Within r2SCAN, Ru2SiB2 [I4/mmm, tetragonal] (remark: metallic, and in good metals electrons carry most of the heat) is found to have a Pugh ratio (K/G) of 1.71, a vl of 8.13 km s⁻¹, a transverse wave speed cT of 4.66 km s⁻¹, an average elastic wave velocity vm of 5.18 km s⁻¹, a θ_Debye of 708 K and a minimal lattice thermal conductivity (k_min) of 2.0 W/mK. Within r2SCAN+rVV10, C11H9CuIN3O [P-1, triclinic] is found to have a number of electrons in occupied 3d states per Cu atom of 9.8, an occupied Cu 3d band center relative to the valence band maximum of -1.11 eV, a number of electrons in occupied 2p states per C atom of 2.5, an occupied C 2p band center relative to the valence band maximum of -6.22 eV, a number of electrons in occupied 2p states per O atom of 4.4 and an occupied O 2p band center relative to the valence band maximum of -6.23 eV.